Task: estimate the r2SCAN meta-GGA result for a Cu dopant on a Zn site (CuZn) in spinel Sc$_{2}$ZnO$_{4}$ (1/4 substitution).
Answer: net spin magnetisation per cell 1 μB and largest on-site spin moment 0.721 μB

Task: estimate the r2SCAN meta-GGA result for a Bi dopant on a Cd site (BiCd) in CsGdCdSe$_{3}$ (space group Cmcm, orthorhombic) (1/6 substitution) (remark: doubtful).
Answer: net spin magnetisation per cell 42 μB and largest on-site spin moment 7.014 μB

Task: estimate the DFT (PBEsol) result for the neutral P vacancy (VP) (site 1 of 2) in K$_{2}$P$_{3}$ (space group Fddd, orthorhombic) (supercell size: 40 atoms).
Answer: net spin magnetisation per cell 1 μB and largest on-site spin moment 0.149 μB

Task: estimate the r2SCAN meta-GGA result for a Fe dopant on a Ta site (FeTa) (site 2 of 2) in bismuth orthotantalate (space group P$\bar{1}$, triclinic) (Fe doping level: 12.5%).
Answer: net spin magnetisation per cell 3 μB and largest on-site spin moment 2.294 μB

Task: estimate the AM05 result for a Br dopant on an O site (BrO) in reidite (zirconium orthosilicate) (1/16 substitution).
Answer: net spin magnetisation per cell 1 μB and largest on-site spin moment 0.536 μB

Q: What does rev-vdW-DF2 give for a Si dopant on an As site (SiAs) in ordered In$_{0.25}$Ga$_{0.75}$P$_{0.75}$As$_{0.25}$ (space group R3m, rhombohedral) (1/4 substitution) (remark: doubtful: the moment doesn't fit the electron count, so bands are partly filled on this k-mesh)?
A: The net spin magnetisation per cell is 0.559 μB and the largest on-site spin moment is 0.076 μB.

Task: estimate the r2SCAN meta-GGA result for a Co dopant on a Ca site (CoCa) in titanite-type CaGe$_{2}$O$_{5}$ (space group C2/c, monoclinic) (1/4 substitution).
Answer: net spin magnetisation per cell 3 μB and largest on-site spin moment 2.643 μB

Q: What does r2SCAN meta-GGA give for a S dopant on a F site (SF) in KFeFCl$_{2}$ (space group P4/mmm, tetragonal) (1/6 substitution) (remark: doubtful)?
A: The net spin magnetisation per cell is 0.001 μB and the largest on-site spin moment is 3.511 μB.

Q: What does DFT (PBEsol) give for a vanadium dopant on a Ti site in strontium fluorotitanate (space group Fm$\bar{3}$m, cubic) (1/4 substitution)?
A: The net spin magnetisation per cell is 1 μB and the largest on-site spin moment is 0.942 μB.

Task: estimate the DFT (PBEsol) result for N substituting for O (site 1 of 4) in LiScAs2O7 (space group C2) (1 in 21).
Answer: net spin magnetisation per cell 1 μB and largest on-site spin moment 0.582 μB

Task: estimate the HSE06 hybrid DFT result for a Fe dopant on a Cr site (FeCr) in CrWN$_{2}$ (space group Cm, monoclinic) (1/8 substitution).
Answer: net spin magnetisation per cell 0.853 μB and largest on-site spin moment 3.379 μB

Task: estimate the HSE06 hybrid DFT result for a Si dopant on a P site (SiP) (site 2 of 5) in In$_{6}$P$_{5}$As (space group Pm, monoclinic) (1/10 substitution) (remark: doubtful).
Answer: net spin magnetisation per cell 0.000 μB and largest on-site spin moment 0.000 μB

Task: estimate the revTPSS result for an Au dopant on a Si site (AuSi) in silicon dioxide (space group I$\bar{4}$2d, tetragonal) (1/16 substitution).
Answer: net spin magnetisation per cell 1 μB and largest on-site spin moment 0.243 μB

Q: What does mBEEF give for a Fe dopant on a Si site (FeSi) in tribarium silicate (space group I4/mcm, tetragonal) (1/4 substitution)?
A: The net spin magnetisation per cell is 4 μB and the largest on-site spin moment is 3.174 μB.

Task: estimate the DFT-LDA result for a neutral F interstitial in Y3ScO6 (space group Cmc21) (40-atom cell) (remark: doubtful).
Answer: net spin magnetisation per cell 0.000 μB and largest on-site spin moment 0.000 μB

Q: What does DFT-LDA give for Si substituting for Sb (next to 4 Ga) in InGaPSb (space group P-4m2) (1 in 8) (remark: doubtful)?
A: The net spin magnetisation per cell is 0.039 μB and the largest on-site spin moment is 0.006 μB.

Task: estimate the r2SCAN+D3(BJ)-ATM result for a Zr dopant on an Al site (ZrAl) (site 2 of 2) in calcium monoaluminate (space group P2$_{1}$/m, monoclinic) (1/8 substitution).
Answer: net spin magnetisation per cell 1 μB

Q: What does r2SCAN+rVV10 give for Mg substituting for Li in LiMnO2 (space group Fddd) (1 in 8)?
A: The net spin magnetisation per cell is 1 μB and the largest on-site spin moment is 4.156 μB.

Task: estimate the WC result for a Mn dopant on a Te site (MnTe) in paratellurite (tellurium(IV) oxide) (1/16 substitution).
Answer: net spin magnetisation per cell 3 μB and largest on-site spin moment 2.492 μB

Q: What does DFT (PBEsol) give for the neutral H vacancy (VH) in a sheet of LiH$_{2}$N (supercell size: 48 atoms)?
A: The net spin magnetisation per cell is 1 μB.

Q: What does MS1 give for a P dopant on a S site (PS) in CuBSSe (space group I2$_{1}$2$_{1}$2$_{1}$, orthorhombic) (1/8 substitution)?
A: The net spin magnetisation per cell is 1 μB and the largest on-site spin moment is 0.171 μB.

Q: What does r2SCAN meta-GGA give for a Cu dopant on a Co site (CuCo) in Li$_{2}$CoGeS$_{4}$ (space group Pc, monoclinic) (1/4 substitution)?
A: The net spin magnetisation per cell is 10 μB and the largest on-site spin moment is 2.421 μB.

Q: What does HSE06 hybrid DFT give for an As dopant on a Fe site (AsFe) (site 2 of 2) in 6H-BaFeO$_{3}$ (space group P6$_{3}$/mmc, hexagonal) (1/6 substitution)?
A: The net spin magnetisation per cell is 17 μB and the largest on-site spin moment is 4.119 μB.

Task: estimate the DFT-LDA result for a Na dopant on a Sn site (NaSn) in LiNbO3-type zinc tin trioxide (Na doping level: 25%).
Answer: net spin magnetisation per cell 3 μB and largest on-site spin moment 0.389 μB